DFT results

According to r2SCAN meta-GGA, CaMgGe (calcium magnesium germanide) in P4/nmm (remark: doubtful) has a CBM effective mass of 0.27 m₀.

According to r2SCAN meta-GGA, CaPbMo2O8 (calcium lead molybdenum oxide) in I-4 has a CBM effective mass of 2.14 m₀.

At the GGA-PBEsol level, CaSiAs2 in I-42d shows a CBM effective mass of 0.45 m₀.

According to rVV10, HfZrPtS6 (hafnium zirconium platinum sulfide) in P3m1 has a CBM effective mass of 0.65 m₀.

At the rVV10 level, ZrSn2S2Se4 in P3m1 shows a CBM effective mass of 0.47 m₀.

According to GGA-PBEsol, ordered Cs0.5Rb0.5H2P in Pm has a CBM effective mass of 0.72 m₀.

At the r2SCAN-L level, ordered BeS0.2Se0.8 in R3m shows a CBM effective mass of 0.37 m₀.

At the LMBJ level, Al3AsSb2 in Imm2 shows a CBM effective mass of 0.30 m₀.

According to TASK, ordered Ba2SiSe1.5S2.5 in P1 has a CBM effective mass of 0.77 m₀.

According to r2SCAN meta-GGA, ordered Zn0.4Cd0.6S0.6Te0.4 in C2 has a CBM effective mass of 0.13 m₀.

According to TASK, SnGe3Si8 in P3m1 has a CBM effective mass of 0.29 m₀.

According to r2SCAN meta-GGA, NaRa2O6I in Fm-3m has a CBM effective mass of 0.46 m₀.

At the r2SCAN+D3(BJ)-ATM level, ordered Ga2Te1.5Se1.5 in P1 (remark: doubtful) shows a CBM effective mass of 0.24 m₀.

According to r2SCAN meta-GGA, ordered Ga0.2Al0.8As0.4Sb0.6 in I-4m2 (remark: doubtful) has a CBM effective mass of 0.25 m₀.

At the GGA-PBEsol level, ordered Cs0.25Rb0.75CN in Fmm2 (remark: doubtful) shows a CBM effective mass of 1.19 m₀.

According to HSE06 hybrid DFT, ordered KLiSe0.5Te0.5 in P4mm has a CBM effective mass of 0.28 m₀.

At the PBEsol+U level, OsRuFe2P8 (osmium ruthenium iron phosphide) in C2/m shows a CBM effective mass of 0.88 m₀.

At the PBEsol+D3(BJ) level, ordered ZnSe0.4Te0.6 in I-4m2 shows a CBM effective mass of 0.09 m₀.

According to vdW-DF-cx, SrPb5Se6 in C2/m has a CBM effective mass of 0.19 m₀.

At the optB86b-vdW level, At2Cl in C2 shows a CBM effective mass of 0.64 m₀.

At the GGA-PBEsol level, ordered Rb0.5Na0.5Br in R-3m shows a CBM effective mass of 0.34 m₀.

At the mBEEF level, SrCuH3 in Cmc21 shows a CBM effective mass of 0.58 m₀.

According to DFT-LDA, Na2AsH in I4mm has a CBM effective mass of 0.14 m₀.

At the r2SCAN meta-GGA level, AgInSnTeSe3 in P1 shows a CBM effective mass of 0.14 m₀.